Simulation summary

crystal & space group & system & functional & result \\
\hline
Hf$_{6}$In$_{2}$S & Fm$\bar{3}$m & Zn replacing In, 1 out of 8 & AM05 & calculated ε(lowest unoccupied) − ε(highest occupied) 0.000 eV \\
ZnIn2SnP4 & I-42m & Ti substituting for In, 1 in 8 & DFT-HSE06 & calculated ε(lowest unoccupied) − ε(highest occupied) 1.453 eV; total spin moment m$_{s}$ of the cell 1 μ_B; largest on-site spin moment 0.832 μ_B \\
ordered Ta$_{0.375}$Nb$_{0.625}$P & Amm2 & Ti replacing Nb (site 3 of 4), 1 out of 10 & DFT-HSE06 & calculated ε(lowest unoccupied) − ε(highest occupied) 0.000 eV \\
ZrPtS$_{3}$Te & P3m1 & Sb replacing Pt, 1 out of 4 & vdW-DF-cx & calculated ε(lowest unoccupied) − ε(highest occupied) 0.000 eV \\